First-principles data

When an O atom (bonded to 1 In and 2 Ga; 3.44 Å from the defect) at an O vacancy holding one H (charge +1; as H on metal; the missing O was bonded to 1 Ga and 3 Zn; nearest metals Ga at 1.8 Å, Zn at 2.1 Å, Zn at 2.3 Å, Zn at 2.8 Å and Zn at 2.9 Å) in amorphous InGaZnO4 quenched at 270 K/ps is calculated with r²SCAN (remark: such values missed their lab check; a learned potential made the glass), the oxygen-17 quadrupolar coupling C_Q is 4.47 MHz and the asymmetry ηQ of the quadrupole coupling tensor is 0.38.